DFT results

We ran r2SCAN+rVV10 on a neutral Si atom on As's site in GaAs (111)A (clean, 2x2 reconstruction) (1.66 nm² surface cell) (remark: a carrier lies partly on the slab's underside) and found that its Bader charge of the Si atom (in the second atomic layer (a fourfold site)) is -0.32 e, its Bader charge of the Si atom (in the second atomic layer (a threefold site)) is -0.09 e, its Bader charge of the Si atom in the fourth atomic layer is -0.17 e and its Si Bader charge, sixth atomic layer is -0.16 e.
When Si on Mg's site in Mg3CdTe4 [P-43m] (an ordered alloy) is calculated with r2SCAN+rVV10, the QTAIM charge of the Si atom with the defect in the +2 charge state is 0.90 e, the QTAIM charge of the Si atom with the defect in the +1 charge state is 0.60 e, the QTAIM charge of the Si atom with the defect in the 0 charge state is 0.50 e and the QTAIM charge of the Si atom with the defect in the -1 charge state is 0.06 e.
We ran r2SCAN+rVV10 on a neutral Si atom on Al's site in clean (110) face of AlAs (1.36 nm² surface cell) and found that its Bader charge of Si in the top atomic layer is 0.83 e, its net Bader charge on the Si atom in the second atomic layer is 1.20 e, its QTAIM charge of the Si atom in the third atomic layer is 1.19 e, its Bader charge of the Si atom in the fourth atomic layer is 1.22 e and its Si Bader charge, sixth atomic layer is 1.20 e.
When the Si_{S} defect in zinc-blende ZnS [F4̄3m] is calculated with DFT (r2SCAN), the QTAIM charge of the Si atom with the defect in the +4 charge state is 1.31 e, the QTAIM charge of the Si atom with the defect in the 0 charge state is -0.22 e and the QTAIM charge of the Si atom with the defect in the -2 charge state is -0.22 e.
We ran DFT (r2SCAN) on the Si_{Al} defect in Al₃As₄In [P4̄3m] (alloy with ordered site occupancies) and found that its QTAIM charge of the Si atom with the defect in the +1 charge state is 1.18 e and its QTAIM charge of the Si atom with the defect in the -1 charge state is 0.55 e.